Computed values

Compound  Space group  Case  Method  Remark  Result
Ag2MnGeS4  I-4  As substituting for S, 1 in 16  HSE06 hybrid DFT  doubtful: it includes the strain energy of another functional's geometry  substitution energy 1.98 eV
monoclinic As4BGa2In  Cm, #8  -  HSE06 hybrid DFT  -  computed smallest direct gap 0.660 eV
monoclinic Al3As3In4P4  Cm, #8  point defect Se_{As} (site 2 of 3), on 1 of 9 sublattice sites  DFT (PBEsol)  -  substitution energy 0.20 eV
monoclinic hafnium molybdenum oxide (HfMoO5)  Pm, #6  -  DFT (PBEsol)  doubtful  hole mass (harmonic mean over directions) 2.689 m_e
IrNi5  P-62m  (10-10) surface, 11.3 Å film  DFT (PBEsol)  -  work function 4.78 eV
Sr2PtPd3Si4  C222  neutral Pd vacancy (4-fold site), 30-atom cell, from the pure elements  HSE06 hybrid DFT  doubtful: it includes the strain energy of another functional's geometry  formation energy 2.10 eV
orthorhombic zirconium nickel silicide (Zr2NiSi3)  Fmmm, #69  point defect Ni_{Si}^0 (site 2 of 2), 24-atom supercell, referenced to the pure elements  DFT (PBEsol)  -  formation energy 0.41 eV
tetragonal titanium germanide (Ti2Ge)  I4/mmm, #139  point defect Pb_{Ge}, on 1 of 10 sublattice sites  DFT (PBEsol)  -  density of states within about 0.4 eV of the Fermi level 0.929 states/eV per atom
tetragonal hafnium molybdenum nitride (HfMoN)  P4/nmm, #129  (100) surface, 9.5-Å-thick slab  r2SCAN+rVV10+SOC  -  surface energy 3.53 J/m²
PdCu3  P63/mmc  (0001) surface, 8.4 Å film  HSE06 hybrid DFT  doubtful  density of states within about 0.2 eV of the Fermi level 0.241 states/eV per atom
monoclinic lanthanum titanium oxide (La5Ti2O12)  C2/m, #12  point defect V_{Ti}^0, 38-atom supercell  HSE06 hybrid DFT  -  density of states within about 0.4 eV of the Fermi level 0.766 states/eV per atom
Mo3S2Se4  -  point defect As_{S} (site 2 of 2) in a sheet, 16.7% As-doped  r2SCAN+rVV10  -  net spin moment of the cell 0.998 μB; largest spin moment on one atom 0.159 μB
Hf3Mo2Pd  Cmmm  (010) surface, 20.6 Å film  HSE06 hybrid DFT  doubtful: it includes the strain energy of another functional's geometry  surface energy 2.69 J/m²
tetragonal scandium palladium oxide (Sc3PdO)  I4/mcm, #140  (100) surface, 12.1-Å-thick slab  DFT (PBEsol)  -  surface energy 1.50 J/m²
triclinic Ti-Ta-Nb compound Ti2TaNb3  P-1, #2  (010) surface, 10.7-Å-thick slab  r2SCAN+D3(BJ)-ATM  -  surface energy 2.63 J/m²
monoclinic Cu2GeHgSe2Te2  C2, #5  point defect Cl_{Te}, on 1 of 8 sublattice sites  HSE06 hybrid DFT  -  substitution energy 0.29 eV
trigonal Cd5HgSe4Te2  P3m1, #156  point defect O_{i}^0, 36-atom supercell  B3PW91  doubtful: the run may have ended in a false, metastable or unconverged electronic or spin state  computed gap between filled and empty levels 0.076 eV
Pt7Ag4  C2/m  -  DFT (PBEsol)  -  elastic Debye temperature 259.9 K
orthorhombic potassium sodium iodide (KNa4I5)  Immm, #71  -  r2SCAN+D3(BJ)-ATM  -  formation energy -1.70 eV per atom
Br2OY2  -  2D sheet  HSE06 hybrid DFT  -  ionization energy 4.42 eV
FeCo3Pd2  P3m1  (11-20) surface, 3.9 Å film  DFT (PBEsol)  -  work function 4.68 eV
rhombohedral magnesium zinc gallium oxide (MgZnGa4O8)  R3m, #160  point defect V_{O}^0 (next to 4 Ga), 28-atom supercell, referenced to the pure elements  r2SCAN+rVV10  -  formation energy 5.61 eV
tetragonal Ca-Zn-In compound Ca2Zn2In  P4/mbm, #127  -  r2SCAN+SOC  -  density of states within about 0.4 eV of the Fermi level 0.541 states/eV per atom
Hg4SiSe6  Cc  Bi substituting for Si, 1 in 4  DFT (PBEsol)  doubtful  substitution energy 1.94 eV
monoclinic gold mercury sulfide (AuHgS)  C2/m, #12  (001) surface, 19.4-Å-thick slab  r2SCAN meta-GGA  -  computed band gap 0.00 eV
monoclinic Pd-Pt-Cu compound Pd2PtCu2  Pm, #6  -  HISS  -  energy of mixing from Pt3Cu2 and Pd3Cu2 in the R-3m structure 3.495 meV/atom
monoclinic rubidium sodium cadmium oxide (RbNaCdO2)  C2/c, #15  (001) surface, 7.2-Å-thick slab  HSE06 hybrid DFT  -  surface energy 0.46 J/m²
monoclinic AsCl2Hg2  C2/m, #12  point defect V_{Cl}^0 (site 2 of 3), 40-atom supercell  HSE06 hybrid DFT  doubtful: a label or description may not fit the structure that was computed  computed widest gap near the Fermi level 2.020 eV
rhombohedral AsIn4S4Sb3Sn4  R3m, #160  -  r2SCAN meta-GGA  -  density 5.193 g/cm³; mean distance to the nearest neighbour 2.679 Å; lattice constant a 9.527 Å; lattice constant c 18.34 Å; mean distance from Sb to its 4 nearest neighbours 2.884 Å; mean distance from As to its 4 nearest neighbours 2.754 Å
tetragonal strontium antimonide (Sr2Sb)  I4/mmm, #139  point defect Ga_{Sb}, on 1 of 10 sublattice sites  r2SCAN meta-GGA  -  net spin moment of the cell 2 μB; largest spin moment on one atom 0.507 μB
tetragonal AgSO4 (silver(II) sulphate)  I-4, #82  (100) surface, 5.9-Å-thick slab  r2SCAN meta-GGA  -  mean distance to the nearest neighbour 1.598 Å; distance between the film's outermost nuclei 4.787 Å; shortest distance between two atoms 1.474 Å
orthorhombic scandium gallium aluminum nitride (ScGa2AlN4)  Amm2, #38  point defect P_{N} (next to 1 Al, 2 Ga and 1 Sc), on 1 of 16 sublattice sites  DFT (PBEsol)  -  substitution energy 2.44 eV